Calculations on a (100)-cut slab of Pt2ZnGa2 (~14 Å thick, indexed on the ordered crystal's axes, outermost Ga replaced by Al) with HSE yield a theoretical energy gap of 0.00 eV.
Calculations on Sb6TeO12 (R-3) with HSE06+D3 yield a theoretical energy gap of 4.13 eV.
Calculations on the (100) facet of WRh (Pmma) (11.0 Å thin film) with r²SCAN yield a theoretical energy gap of 0.00 eV. As measured, bulk WRh (phase not stated) has a band gap of 0 eV (a metal, no gap).
With LDA, we obtain for the (110) facet of ordered NbNiGe0.5Si0.5 (Pmc2_1) (9.8 Å thin film) a theoretical energy gap of 0.00 eV.